Computed values

Calculations on Be on Al's site next to Si on Al's site in zinc-blende AlAs (space group F-43m) (charge 0, Cs symmetry, local vibrational mode: the highest of 3) with HSE06 at r2SCAN's lattice yield an ω_harm (64-site cell, 1 k-point) of 493 cm-1.
With rev-vdW-DF2, we obtain for the band of the symmetric Ge-Si stretch of SiH2 bonded to two Ge (one mode per cell) at the reacting site before the step SiH2* → SiH* + H* (bridging neighbouring atoms of two dimers in one row (Ge and Ge)) on Si(001)-2×1 without spectator adsorbates (lateral cell size 2.4 nm²) (remark: less sure, as it couples to atoms that were held) a harmonic wavenumber of 301 cm-1.